LaAu2Sn2 [P21/m] / r²SCAN / mean La-site bond distance (CN = 18) 3.682 Å